formula & symmetry & system & method & theoretical largest energy gap near the Fermi level [eV] & theoretical energy gap between occupied and unoccupied states [eV] \\
\hline
LaAuS2 (lanthanum gold sulfide) & Pc & neutral interstitial S, 32 atoms/cell & r2SCAN+D4 & 2.068 & 2.068 \\
Al3PSb2 & Pm & neutral vacancy on the Sb sublattice (site 2 of 4), 48 atoms/cell & HSE06 hybrid DFT & 0.719 & 0.000 \\
CuInHfSe4 (copper indium hafnium selenide) & Imma & neutral vacancy on the In sublattice, 28 atoms/cell & r2SCAN meta-GGA & 0.583 & 0.000 \\
Cs2GeClBr5 & I4mm & - & HSE06 hybrid DFT & 2.686 & 2.086 \\